Calculated properties

Compound	Space group	System	Functional	Remark	Result
the aqueous cleavage of the Si-O bond of Si(OSi(OH)3)2F-OSi(OH)3 (a cluster model of SiO2) by F⁻	-	3 further explicit waters, etchant at 1 mol/L, associative path	ωB97M-V/SMD//B3LYP-D4	this method missed its lab check; the change with temperature is unreliable	Gibbs energy barrier at 80 °C (largest rise from the reactants or any minimum reached first) 68.2 kJ/mol; log10 of the Eyring rate per bond in s⁻¹ (80 °C, 1 mol/L of etchant) 2.8
yttrium- and chlorine-doped TiO2 anatase (2 Y in place of titanium and 2 Cl in place of oxygen in 8 formula units)	-	lowest arrangement found, stress-free, space group P-1	r²SCAN+rVV10	not checked against measurements; functionals give different forms of the anatase cell	mean bond length of Y 2.270 Å; effective coordination number of Y 5.1; mean bond length of Ti 1.919 Å; effective coordination number of Ti 5.1
single Li interstitial in low-density amorphous SiO2	-	charge +1, mean over cells	RPA on r²SCAN's orbitals	not checked against measurements; the glass is a bond-switching model; from 1 of 2 cells	change from r2SCAN in the barrier to migrate 10 Å from its lowest site 0.03 eV
bare Au(111)	-	ordered monolayer of the phosphonic acid C12H27O3P (R-PO(OH)2 → RPO3H* + ½ H2, R = dodecyl), 3.43 molecules per nm², 1 per cell	optB88-vdW on rev-vdW-DF2 geometries	not checked against measurements; noisy by about 0.05 eV; without the herringbone reconstruction	work function of the uncoated surface 5.47 eV
germanium (Ge)	P63/mmc	P_Ge at the (0001) I3 (T2) stacking fault, charge +1	HSE06 on r²SCAN geometries (VASP)	not checked against measurements	segregation energy (on the site nearest the fault plane, negative if bound) 0.002 eV; segregation energy (on the lowest site near the fault, negative if bound) 0.001 eV
amorphous InGaZnO4	-	O atom (bonded to 2 In and 1 Ga; 2.50 Å from the defect) at interstitial H (charge -1; as H on metal; nearest metals In at 1.9 Å, In at 2.2 Å, Ga at 2.6 Å, Ga at 2.6 Å and Zn at 2.8 Å)	r²SCAN	not checked against measurements; a learned potential made the glass; usually not the lowest form at this charge; without the cell's charged background, about 0.2 eV higher per unit of positive charge; with the core hole its sign may differ	initial-state O 1s binding-energy shift (relative to its element's mean in the defect-free film) 0.43 eV; initial-state O 1s binding-energy shift (relative to the same atom without the defect) -0.14 eV
hydroxylated α-Al2O3(0001), with 15.3 bridging OH per nm²	-	surface O atom (bonded to 2 Al, and to Hf of the adsorbate; level with the adsorbate-free surface's top heavy atom; one of 3 alike) beside the adsorbed product of the step O-H* + (O)2Hf(NEtMe)2* → (O)3Hf(NEtMe)* + HNEtMe (earlier: Hf(NEtMe)4 binds at O-H and loses NEtMe as HNEtMe, then the grafted group loses NEtMe as HNEtMe to another O-H), coverage 0.73 per nm²	PBEsol ΔSCF on r²SCAN+rVV10 geometries	its lab check passed, but had no case like this; the product may have lower forms	core-level O 1s binding energy (from the vacuum level of the adsorbate-free surface, calibrated to one measured line) 534.33 eV; core-level O 1s binding-energy shift (relative to the substrate's own line) -0.01 eV
HfI4 adsorbed on amorphous SiO2 with 4.1 OH per nm²	-	coverage 0.69 per nm², intact	r²SCAN+rVV10	one small patch, and a learned potential made the glass; the surface is metastable, as it has a lower form	net Bader charge on the adsorbate -0.02 e; vacuum level shift on adsorption 0.91 eV
Sr3Ag2	R-3	r2SCAN structure	r²SCAN with spin–orbit coupling	-	ballistic conductance per area (across the (0001) plane) 0.266 ×10¹⁵ S/m²; ballistic conductance per area (across the (10-10) plane) 0.218 ×10¹⁵ S/m²; ballistic conductance per area (across the (11-20) plane) 0.220 ×10¹⁵ S/m²; ballistic conductance per area (across the (10-11) plane) 0.232 ×10¹⁵ S/m²
the gas-phase reaction MoCl5(NMe2) → MoCl5 + NMe2	-	-	ωB97M(2)//PBE0-D3(BJ)	not checked against measurements	bond dissociation enthalpy at 298 K 153.0 kJ/mol
gaseous MnCp2	-	name: bis(cyclopentadienyl)manganese	r²SCAN-D4//ωB97X-D3(BJ)	a ground state's spin is unsure	vertical ionization energy 5.80 eV; adiabatic ionization energy 5.81 eV
(001)-oriented anatase TiO2/ZrO2 superlattice	-	2 and 2 cation planes in turn, stress-free, space group P21/m, the ideal anatase cell's axes a ≤ b, single domain at 0 K and fixed strain	GGA-PBEsol	the same calculation in r2SCAN+rVV10 missed its lab check	permittivity between fields of ±1 MV/cm (normal to the layers) 18.9; polarization induced by 1 MV/cm (normal to the layers) 1.59 μC/cm²; energy density stored at 1 MV/cm (normal to the layers) 0.79 J/cm³
an isolated pair of neutral Ne and Ga atoms	-	lowest electronic state found, relative to the separate atoms	scalar-relativistic CCSD(T)	not checked against measurements	interaction energy (0.15 Å apart) 10392.2 eV; interaction energy (0.2 Å apart) 5947.2 eV; interaction energy (0.25 Å apart) 3799.7 eV; interaction energy (0.3 Å apart) 2512.7 eV; interaction energy (0.35 Å apart) 1693.4 eV; interaction energy (0.4 Å apart) 1177.2 eV
gas-phase ligand-exchange reaction MoO2Br2 + Al(CH3)3 → MoO2(CH3)Br + Al(CH3)2Br	-	-	ωB97X-D3(BJ)	-	activation entropy at 298 K and 1 bar (from separated reactants, singlet path) -186.8 J/(mol K); zero-point contribution to the activation enthalpy (from separated reactants, singlet path) 5.6 kJ/mol
gaseous WF2(NH2)	-	name: amidodifluorotungsten	B2GP-PLYP-D3(BJ)//ωB97X-D3(BJ)	not checked against measurements; a ground state's spin is unsure; spin-contaminated	vertical electron affinity 0.41 eV; adiabatic electron affinity 0.73 eV
a free-standing (101) film of 6 cation layers cut from tetragonal (P42/nmc) HfO2	-	indexed on a 3.6 × 3.6 × 5.2 Å cell, bare, doped with 2 In for Hf and 1 O vacancy per 45 Å² cell, dopants in the middle layers	one-shot HSE06 on r²SCAN+rVV10 orbitals and geometries	not checked against measurements; the doped film is only metastable	solution energy (taking up bixbyite In2O3 and giving off monoclinic HfO2) 0.905 eV per In
bare W(110) slab	-	reaction Hf(OiPr)4 → C12H27HfO4* + H* (by C-H scission; Hf(OiPr)4 = tetraisopropoxohafnium) at a full inhibitor layer of acetylacetone (enol) (bound by Hacac → C5H7O2* + ½ H2; 2.7 per nm²), 1.48 nm² cell, gas at 10 Pa	transition-state theory on r²SCAN+rVV10	not checked against measurements; assumes that the H is carried off; with estimated vibrations	log10 of the net rate per site in s⁻¹, ignoring competing reactions (150 °C) -20.0; log10 of the net rate per site in s⁻¹, ignoring competing reactions (250 °C) -17.4; log10 of the net rate per site in s⁻¹, ignoring competing reactions (350 °C) -15.6
transition state of the gas-phase reaction CoCp(CO) + HOSiH2OSiH2OH → CoH(OSiH2OSiH2OH)Cp(CO)	-	triplet path; second reactant: a molecular model of a pair of neighbouring silanols; surface modeled: silica	ωB97X-D3(BJ)	-	magnitude of the imaginary frequency 730 cm-1; Co-O distance (additional bond between the two reactants) 2.47 Å; Co-O Mayer bond order (additional bond between the two reactants) 0.18; total Hirshfeld charge on the first reactant's atoms 0.28 e; net spin population on the first reactant's atoms 2.02
180° domain wall on the (21-30) plane in wurtzite ZnO	-	an IDB* with a kink every 2½ cells, whose step moves those kinks	r²SCAN+rVV10	not checked against measurements	wall energy 208.9 mJ/m²; barrier for the whole wall to move one step 88.7 mJ/m²; field that removes the barrier for the whole wall to move at 0 K 16 MV/cm; change in polarization across the wall 170.3 μC/cm²
elemental silicon-I	-	iron–indium complex (Fe(i)–In(Si)), charge +1, spin 2, about Cs symmetry, nucleus: Si with 4 Si at 2.36 Å, 5.93 Å from the atom with the most spin, mean of 2 alike	DD-PBE0 on HSE06 geometries	the isotropic part lacks core polarization	isotropic ²⁹Si hyperfine coupling a -3.40 MHz; axial ²⁹Si hyperfine coupling b (A∥ = a + 2b) -0.73 MHz
Na single atom on defective free-standing 1H-WSe2 monolayer with one missing W atom	-	-	HSE06+rVV10 on r²SCAN+rVV10 geometries	the same calculation in r2SCAN+rVV10 missed its lab check	binding energy (at its deepest site, against the free atom, positive if bound) 2.94 eV; energy relative to the free atom (at the transition state for passing through) -1.79 eV; energy relative to an adatom on the pristine sheet (at its deepest site) -2.21 eV; energy relative to an adatom on the pristine sheet (at the transition state for passing through) -1.06 eV
AlH2Br* ⟶ AlHBr* + H* at the Al-terminated (110) facet of γ-phase TiAl	-	-	RPBE//rev-vdW-DF2	a bond is so stretched that an adsorbate may be little more than its pieces	activation barrier from the adsorbed reactant 0.14 eV
amorphous HfO2 with 6.7 OH per nm²	-	reaction Hf(NEtMe)4 → HfC12H32N4(H)* (in which the surface's O-H bond parts, with what it took from the surface in brackets; Hf(NEtMe)4 = tetrakis(ethylmethylamido)hafnium) at a full inhibitor layer of aniline (bound by aniline + OH* → C6H6N* + H2O; 4.2 per nm²), 1.19 nm² cell, gas at 10 Pa	transition-state theory on rev-vdW-DF2//r²SCAN+rVV10	not checked against measurements; a surface atom is drawn up, over an unknown barrier; an unconfirmed saddle; crowded by its periodic images; one patch of a glass that a learned potential made; with estimated vibrations	log10 of the rate constant of the reaction from the adsorbed state in s⁻¹ (250 °C) -9.5
antipolar orthorhombic Pbca ZrO2 with cation fractions of 6.25% yttrium and 6.25% niobium	-	clamped to the polar phase's (001) plane at 0% biaxial strain, in its own lowest orientation, one quasi-random Zr28Y2Nb2O64 cell	HSE06 on r²SCAN+rVV10 geometries	not checked against measurements	calculated band gap (counting any defect levels) 4.72 eV